First-principles data

formula; system; method; remark; result
interstitial F at the PtSi(110)/Si(111) interface; impurity sheet density 1.3×10¹⁴ cm⁻²; HSE; "another sort of site lies lower; a nearly equal site gives another shift; an idealized interface; the same calculation in r2SCAN failed its lab check"; "energy difference, interstitial in the Si interior minus principal interface site 1.68 eV; E_rel of the interface interstitial vs. the main interface site 0.00 eV; interface Pt-site substitution energy relative to the main interface site -0.55 eV; energy change on moving from the main interface site to an interstitial site in the interior of PtSi 2.97 eV"
orthorhombic AlInN2(100) [wurtzite (11-20)] covered by rhombohedral RbLaSe2(10-14); -; r2SCAN+rVV10 with HSE06 band edges; -; "valence band lineup (RbLaSe2 measured from AlInN2) 0.12 eV; conduction band lineup (RbLaSe2 measured from AlInN2) 0.48 eV"
In0.1875Al0.375Ga0.4375P/GaAs heterostructure grown on GaAs(001); -; HSE06 + spin-orbit coupling; -; "conduction band lineup (GaAs measured from In0.1875Al0.375Ga0.4375P) -0.086 eV; valence band lineup (In0.1875Al0.375Ga0.4375P measured from GaAs) -0.581 eV; computed energy gap of In0.1875Al0.375Ga0.4375P 1.971 eV; computed energy gap of GaAs 1.304 eV"
amorphous SiO2/largely crystalline HfO2 with an oxide layer of 75% B and 25% Hg; -; r²SCAN; a learned potential made the glass; "shift in threshold voltage -0.563 V; change in thickness on adding the layer 2.294 Å; energy per cation with respect to the bulk crystalline oxide 0.100 eV"
C-type Lu2O3(110) covered by monoclinic InTaO4(110); -; r2SCAN+rVV10 with HSE06 band edges; -; "valence band lineup (InTaO4 measured from Lu2O3) -0.39 eV; conduction band lineup (InTaO4 measured from Lu2O3) -0.75 eV"
crystalline Ta3NbN4/a-ZrO2 stack, with 7 O/nm² at the interface; -; r2SCAN with HSE06 band edges; "a learned potential made the glass; doubtful"; Schottky barrier Φ_p 2.961 eV
cubic LaPd3(110)/CaFe2O4-type SrY2O4(001); -; r2SCAN+rVV10 with HSE06 band edges; this method failed a lab check: a barrier's change between two metals on one substrate; "Schottky barrier Φ_n 1.43 eV; Schottky barrier Φ_p 3.87 eV"
interface between Ta(110) and corundum-type Al2O3(01−12); -; r2SCAN+rVV10 with HSE06 band edges; -; Schottky barrier Φ_n 3.57 eV
Cu2Sb on AlN(000-1); -; r²SCAN; -; interfacial energy 1.83 J/m2
a-Zr0.9Al0.1O1.95 deposited on ML WSe2; -; r²SCAN; "a learned potential made the glass; this method failed its lab check"; "volumetric mass density of the gate dielectric 5.057 g/cm3; insulator's high-frequency relative permittivity ε_∞ 4.309"
IrGe on ZnO(10-10); -; r²SCAN; -; interfacial energy 1.31 J/m2
interface between Cr(110) and zinc blende-type BN(110); -; r2SCAN+rVV10; this method failed its lab check; "work of separation 2.85 J/m2; work of adhesion W_ad (at most 2γ_metal) 2.85 J/m2; wetting angle 95 deg"